DFT results

The (110) facet of Ru-Rh-Ni-Al compound RuRh₂NiAl₄ (P4mm, tetragonal) (film 6.3 angstroms in thickness) was studied in r2SCAN+rVV10, where its surface energy equals 2.4 J m⁻².
The (101) surface of VIr2 (I41/amd) (7.4 Å film) was studied in MACE-MPA-0 (machine-learned potential), where its surface energy equals 3.0 J m⁻².